{"compound": "zincblende cadmium(II) sulfide", "system": "interstitial Fe atom", "method": "HSE06", "remark": "further charges may be stable", "ε(1+/2+) − E_v [eV]": 1.77, "E_c − ε(1+/2+) [eV]": 0.34}
{"compound": "ordered K1.25Na0.75MoO4", "space_group": "#1", "system": "Na-site Mg, on the 1a site, fractional coordinates 0.7, 0.36, 0.08", "method": "r2SCAN with HSE06 band edges", "remark": "further charges may be stable", "ε(0/1+) − E_v [eV]": 4.12, "donor ionization energy (0/1+) [eV]": 1.76}
{"compound": "CuSi64(11-20) slab", "space_group": "#166", "system": "top layer 16 Si, then CuSi16", "method": "r²SCAN", "WF [eV]": 4.95}
{"compound": "ErSF(001) slab", "space_group": "#129", "system": "top layer S, then Er", "method": "r²SCAN", "surface energy per unit area [J/m^2]": 0.51}
{"compound": "ordered Cd0.25Zn0.75Se", "space_group": "#38", "system": "Cd-site Li", "method": "r2SCAN+rVV10 with HSE06 band edges", "acceptor ionization energy (1−/0) [eV]": 0.06, "E_c − ε(1−/0) [eV]": 1.97}
{"compound": "Cu2ZnSiSe2S2", "space_group": "#5", "system": "Se-site N", "method": "r2SCAN with HSE06 band edges", "remark": "further charges may be stable", "ZPL (e⁻ capture at q = 0) [eV]": 1.59, "structural relaxation energy after a defect of charge 0 captures an electron [eV]": 0.15, "average phonon energy for electron capture in charge state 0 [meV]": 51, "classical nonradiative multiphonon (NMP) barrier for electron capture in charge state 0 [eV]": 3.53, "photoluminescence peak energy for radiative recombination of a conduction-band electron with the defect in charge state 0 [eV]": 1.44, "photoluminescence linewidth at 300 K for recombination of a conduction-band electron with the defect in charge state 0 [eV]": 0.24}
{"compound": "HfCr2", "space_group": "Fd-3m", "system": "(110) surface, ending in HfCr over Cr", "method": "r²SCAN", "WF [eV]": 3.99}
{"compound": "Rb2NaAl6F21", "space_group": "#5", "system": "Al-site Mg, 4c position, (x, y, z) = (0.19, 0.72, 0.31), growth chemical potentials minimizing the defect's E_form", "method": "r2SCAN with HSE06 band edges", "remark": "further charges may be stable; By its imaginary polar vibration the perfect crystal would distort at 0 K, and these numbers are for the undistorted form", "defect formation energy at the valence band maximum (q = 0) [eV]": 0.27, "defect formation energy at the valence band maximum (q = -1) [eV]": 3.81}